Simulation summary

Task: estimate the MACE-MPA-0 (machine-learned potential) result for Ti4CO3 in Pm-3m.
Answer: G_VRH 109.1 GPa, E_Hill 284.4 GPa, frequency of the highest optical mode at Γ in the computed cell 410.7 cm^-1, Poisson's ratio (Voigt–Reuss–Hill average) 0.303, polycrystalline longitudinal elastic wave velocity vl 8.525 km/s and transverse acoustic velocity vT in polycrystalline form 4.532 km/s

Task: estimate the hybrid DFT (HSE06) result for nitrogen incorporated on the oxygen sublattice (NO) (site 1 of 2) in Pb₂SeO₄F₂ in C2/c (1 in 16).
Answer: theoretical widest gap in the density of states around EF 2.479 eV, theoretical E_LUMO − E_HOMO 2.479 eV, net spin magnetization integrated over the cell 1 μB and largest atomic spin magnetic moment 0.662 μB

Q: What does MACE-MPA-0 (machine-learned potential) give for a neutral Bi vacancy in Ca2BiO4 in Fd-3m (56-atom cell, from the pure elements)?
A: The defect formation enthalpy ΔHf is 7.50 eV.

Q: What does DFT (r2SCAN) give for Zr substituting for Sc in ScIn2AlN4 in Amm2 (1 in 4)?
A: The energy of substitution is 0.88 eV.

Q: What does hybrid DFT (HSE06) give for Zr substituting for Nb in NbMo4 in I4/m (1 in 5)?
A: The DOS near EF (about ±0.4 eV) is 0.433 states/eV per atom.

Task: estimate the DFT (PBEsol) result for carbon incorporated on the nitrogen sublattice (CN) in H₄MnAs₃NS₆ in R3 (1 in 4).
Answer: energy of substitution 1.90 eV

Task: estimate the optB88-vdW result for Hg substituting for Ag in chalcopyrite AgGaS2 in I-42d (1 in 8) (remark: doubtful: it includes the strain energy of another functional's geometry).
Answer: energy of substitution 0.82 eV

Task: estimate the DFT (r2SCAN) result for ruthenium incorporated on the cobalt sublattice (RuCo) in inverse Heusler Mn₂CoGa (1 in 8) (remark: doubtful).
Answer: energy of substitution -0.26 eV

Task: estimate the optB88-vdW result for In8P5As2Sb in Amm2.
Answer: theoretical E_LUMO − E_HOMO 0.000 eV

Q: What does DFT (PBEsol) give for InGa₃Se₄Te₂ in Cm?
A: The bulk modulus is 27 GPa.

Task: estimate the DFT (r2SCAN) result for bismuth incorporated on the arsenic sublattice (BiAs) (site 4 of 4) in Ga₅AlN₂As₄ in Cm (1 in 12).
Answer: DOS near EF (about ±0.4 eV) 0.035 states/eV per atom

Task: estimate the DFT (PBEsol) result for Co₂Pd₃Si₁₀ in Immm.
Answer: cell volume per atom 14.3 A^3/atom

Task: estimate the r2SCAN+rVV10 result for HfWO₄ in I4₁md.
Answer: DOS near EF (about ±0.4 eV) 0.353 states/eV per atom

Q: What does DFT (r2SCAN) give for the (11-20) surface of B5SbAs4 in R3m (5.2 Å film)?
A: The surface energy per unit area is 1.44 J m-2.

Task: estimate the HSEsol result for Ca2AuZn4Si3 in P-4m2.
Answer: DOS near EF (about ±0.4 eV) 0.201 states/eV per atom

Q: What does DFT (r2SCAN) give for a neutral sulfur vacancy (VS) in PdGeS in Pca2₁ (24-atom cell, from the pure elements)?
A: The defect formation enthalpy ΔHf is 2.34 eV.